hybrid DFT (HSE06) gives AlPd3 in Pm-3m a computed band gap of 0.0 eV.

HISS gives TiSiO4 in No. 65 a computed band gap of 3.5 eV.

DFT (r2SCAN) gives Al2AsSb in R3m (+0.5% uniaxial strain along [11-20]) a computed band gap of 0.9 eV.

DFT (r2SCAN) gives MgTl2SiSe4 in No. 121 (lattice fixed to that of MgTl2SiTe4) a computed band gap of 1.2 eV.